With r2SCAN with HSE06 band edges, we obtain for a substitutional W impurity at the Ta site in weberite-type Y3TaO7 in C222_1, #20 (remark: further charges may be stable) a PL FWHM (300 K, hole capture, initial charge 0) of 0.70 eV.
With r2SCAN with HSE06 band edges, we obtain for a Rb self-interstitial in Rb2Na3ReO6 in C2/m, #12 (remark: further charges may be stable) a PL FWHM (300 K, hole capture, initial charge 0) of 0.59 eV.
With r2SCAN with HSE06 band edges, we obtain for an O self-interstitial in CaBi2O4 in C2/m, #12 a PL band width W(300 K) for electron capture by the 0 state of 0.51 eV.
Calculations on a substitutional W impurity at the Ta site in M-yttrium tantalate with r2SCAN with HSE06 band edges (remark: further charges may be stable) yield a PL FWHM (300 K, hole capture, initial charge 0) of 0.69 eV.
Calculations on W on Nb's site in LaNbO4 in I41/a with r2SCAN with HSE06 band edges yield a PL FWHM (300 K, hole capture, initial charge 0) of 0.72 eV.
Calculations on Al on N's site in AlN in Fm-3m with r2SCAN with HSE06 band edges (remark: further charges may be stable) yield a PL band width W(300 K) for electron capture by the +2 state of 0.67 eV.
With r2SCAN+rVV10 with HSE06 band edges, we obtain for a substitutional Si impurity at the Al site in CH10AlFN2O6P2 in Cmcm, #63 a PL FWHM (300 K, hole capture, initial charge 0) of 1.30 eV.
With r2SCAN with HSE06 band edges, we obtain for a substitutional vanadium impurity at the Bi site in SrBi6O4(PO4)4 in P-1, #2 (site multiplicity 2, Wyckoff letter i, coordinates 0.33, 0.13, 0.51) a PL FWHM (300 K, hole capture, initial charge 0) of 0.72 eV.
With r2SCAN with HSE06 band edges, we obtain for a substitutional vanadium impurity at the Hf site in Ba2Hf3O8 in C2/m, #12 (4h position, fractional coordinates 0, 0.26, 0.5) a PL FWHM (300 K, hole capture, initial charge 0) of 0.74 eV.
With r2SCAN with HSE06 band edges, we obtain for a substitutional W impurity at the Ta site in GeTa2O6 in Cc, #9 (Wyckoff position 4a (0.33, 0.25, 0.03)) a PL FWHM (300 K, hole capture, initial charge 0) of 0.64 eV.
Calculations on a Bi self-interstitial in bismuth oxide in P2_1/c, #14 with r2SCAN with HSE06 band edges (remark: further charges may be stable) yield a PL FWHM (300 K, hole capture, initial charge +1) of 0.48 eV.
Calculations on C on O's site in Al17O21N3 in P1 (site 1a at 0.15 0.9 0.17) with r2SCAN with HSE06 band edges (remark: further charges may be stable) yield a PL FWHM (300 K, hole capture, initial charge -2) of 0.78 eV.